[r2SCAN+D3(BJ)] CdI2-type titanium(IV) telluride: density of states within about 0.4 eV of the Fermi energy = 0.458 states/eV per atom
[SCAN] Au4N3Br2Cl in C2: density of states within about 0.4 eV of the Fermi energy = 0.320 states/eV per atom
[vdW-DF-cx] beta-niobium subnitride: density of states within about 0.4 eV of the Fermi energy = 0.428 states/eV per atom
[GGA-PBEsol] NiAs-type PtSn in P63/mmc, neutral Pt vacancy, 32-atom cell: density of states within about 0.4 eV of the Fermi energy = 0.382 states/eV per atom
[optB86b-vdW] β-Ti3Au in Pm-3n, Cu substituting for Au, 1 in 8: density of states within about 0.4 eV of the Fermi energy = 1.170 states/eV per atom
[r²SCAN] HfNbSnS6 in P3m1, Se substituting for S (site 5 of 6), 1 in 24: density of states within about 0.4 eV of the Fermi energy = 0.231 states/eV per atom
[LAK] titanium niobium molybdenum silicide TiNbMoSi6 in P2, neutral vacancy on the Mo sublattice (V(Mo)), supercell of 36 atoms: density of states within about 0.4 eV of the Fermi energy = 0.291 states/eV per atom
[GGA-PBE] GeSi4C4Sn in Cm: density of states within about 0.4 eV of the Fermi energy = 0.104 states/eV per atom